DFT results

TiSi2O6 in the amorphous state, one CO2 molecule, at one cell's bottleneck, in a ring of 3 Ti, 5 Si and 8 O atoms, centred 2.22 Å from the nearest atom of the undisturbed glass, closest contact O to O 2.50 Å, at the transition state by r²SCAN+rVV10 (remark: a learned potential made the glass; bonds of the glass change; for the intact gas, which may also react with the glass; counted from a lower form of the glass) => harmonic wavenumber of the guest with the glass held still (7th highest mode) 210 cm-1, harmonic wavenumber of the guest with the glass held still (8th highest mode) 110 cm-1
As2Se3 in the amorphous state, one CH4 molecule, at rest in the deepest energy well of a single cell, centered 2.57 Å from the closest atom of the undisturbed matrix, with a closest contact of 2.80 Å between H and Se by r²SCAN+rVV10 (remark: a learned potential made the glass) => harmonic wavenumber of the guest with the glass held still (highest mode) 3130 cm-1, harmonic wavenumber of the guest with the glass held still (2nd highest mode) 3120 cm-1, harmonic wavenumber of the guest with the glass held still (3rd highest mode) 3100 cm-1, harmonic wavenumber of the guest with the glass held still (4th highest mode) 2980 cm-1, harmonic wavenumber of the guest with the glass held still (5th highest mode) 1520 cm-1, harmonic wavenumber of the guest with the glass held still (6th highest mode) 1510 cm-1
ZrSiO4 in the amorphous state, one H2O molecule, at one cell's bottleneck, in a ring of 4 Zr, 3 Si and 7 O atoms, centred 2.29 Å from the nearest atom of the undisturbed glass, closest contact H to O 1.90 Å, at the transition state by r²SCAN+rVV10 (remark: a learned potential made the glass; for the intact gas, which may also react with the glass) => harmonic wavenumber of the guest with the glass held still (7th highest mode) 310 cm-1, harmonic wavenumber of the guest with the glass held still (8th highest mode) 220 cm-1
B-doped silica glass with B/Si = 4/15 (simulated as Si30B8O72), one NH3 molecule, at rest in the deepest energy well of a single cell, centered 2.13 Å from the closest atom of the undisturbed matrix, with a closest contact of 1.64 Å between N and B by r²SCAN+rVV10 (remark: the glass is a bond-switching model) => harmonic wavenumber of the guest with the glass held still (highest mode) 3510 cm-1, harmonic wavenumber of the guest with the glass held still (2nd highest mode) 3460 cm-1, harmonic wavenumber of the guest with the glass held still (3rd highest mode) 3370 cm-1, harmonic wavenumber of the guest with the glass held still (4th highest mode) 1640 cm-1, harmonic wavenumber of the guest with the glass held still (5th highest mode) 1620 cm-1, harmonic wavenumber of the guest with the glass held still (6th highest mode) 1380 cm-1
Na2Si2O5 in the amorphous state, one H2O molecule, at one cell's bottleneck, in a ring of 4 Na, 2 Si and 6 O atoms, centred 1.94 Å from the nearest atom of the undisturbed glass, closest contact H to O 1.48 Å, at the transition state by r²SCAN+rVV10 (remark: a learned potential made the glass; bonds of the glass change; for the intact gas, which may also react with the glass; one of the path's saddles is unconfirmed, so the barrier may be too low; a lower path may be missing) => harmonic wavenumber of the guest with the glass held still (highest mode) 3730 cm-1, harmonic wavenumber of the guest with the glass held still (2nd highest mode) 2620 cm-1, harmonic wavenumber of the guest with the glass held still (3rd highest mode) 1690 cm-1, harmonic wavenumber of the guest with the glass held still (4th highest mode) 1150 cm-1, harmonic wavenumber of the guest with the glass held still (5th highest mode) 720 cm-1, harmonic wavenumber of the guest with the glass held still (6th highest mode) 500 cm-1
SnO2 in the amorphous state, one Ar atom, at one cell's bottleneck, in a ring of 5 Sn and 5 O atoms, centred 1.46 Å from the nearest atom of the undisturbed glass, closest contact Ar to O 2.46 Å, at the transition state by r²SCAN+rVV10 (remark: a learned potential made the glass; bonds of the glass change) => harmonic wavenumber of the guest with the glass held still (highest mode) 320 cm-1, harmonic wavenumber of the guest with the glass held still (2nd highest mode) 240 cm-1